First-principles data

A neutral In vacancy in In₂Pt₉W (space group P4/mmm) (24-atom cell, from the pure elements) was studied in r2SCAN, where its energy of formation equals 2.57 eV. A neutral Se vacancy (site 2 of 3) in NaPSe3 (space group P-1) (30-atom cell, from the pure elements) was studied in AM05 (remark: doubtful: it includes the strain energy of another functional's geometry), where its energy of formation equals 0.52 eV. A neutral Ga vacancy (site 2 of 3) in AlGa₂P₃ (space group P4̄m2) (48-atom cell, from the pure elements) was studied in HSE06 (remark: doubtful: it includes the strain energy of another functional's geometry), where its energy of formation equals 5.40 eV. A neutral Ni vacancy (5-fold site) in MgLa2Ni3Sb4 (space group P-4m2) (30-atom cell, from the pure elements) was studied in MACE-MPA-0 (machine-learned potential), where its energy of formation equals 0.36 eV. A neutral Ag antisite on the Sc site in Ag₂ScZn (space group P4mm) (32-atom cell, from the pure elements) was studied in PET-MAD-S 1.6 (machine-learned potential), where its energy of formation equals 0.84 eV. A neutral Zn vacancy in MgO₄Sn₂Zn (space group Pm) (32-atom cell, from the pure elements) was studied in rVV10, where its energy of formation equals 2.36 eV. Within PET-OMat-S (machine-learned potential), a neutral In vacancy (site 4 of 4) in Al₃GaIn₄N₈ (space group Pm) (32-atom cell, from the pure elements) is found to have an energy of formation of 5.80 eV. Within r2SCAN, a neutral La antisite on the Zr site in La₂O₅Te₂Zr₂ (space group I4/mmm) (33-atom cell, from the pure elements) is found to have an energy of formation of 0.68 eV. Within PBEsol, a neutral Hf vacancy in HfN₃Ti₂ (space group P4/nmm) (48-atom cell, from the pure elements) is found to have an energy of formation of 2.91 eV. A neutral N vacancy (next to 1 Al and 3 Ga) in AlGa₅N₄P₂ (space group P3) (36-atom cell, from the pure elements) was studied in PBEsol (remark: doubtful), where its energy of formation equals 2.96 eV. A neutral interstitial O atom in Mo₃Se₇TeTi (space group P1) (24-atom cell, from the pure elements) was studied in rVV10, where its energy of formation equals -1.63 eV. Within MACE-MPA-0 (machine-learned potential), a neutral Al vacancy (14-fold site) in Al₆CoNi₂Ru₃ (space group I4/mmm) (24-atom cell, from the pure elements) is found to have an energy of formation of 3.27 eV. Within HSE06, a neutral W antisite on the Ta site in Ta₃W₅ (space group Im3̄m) (32-atom cell, W-rich) (remark: doubtful: it includes the strain energy of another functional's geometry) is found to have an energy of formation of -0.24 eV. A neutral interstitial Li atom in O₁₂VY₆ (space group R3̄) (38-atom cell, from the pure elements) was studied in r2SCAN+rVV10, where its energy of formation equals -3.41 eV. Within HSE06, a neutral Zn vacancy (7-fold site) in Ca₃RhZn₃ (space group P1̄) (28-atom cell, from the pure elements) (remark: doubtful: it includes the strain energy of another functional's geometry) is found to have an energy of formation of 0.46 eV. A neutral Ni interstitial in Ba₄NiO₆ (space group R3̄c) (44-atom cell, from the pure elements) was studied in r2SCAN, where its energy of formation equals 1.09 eV.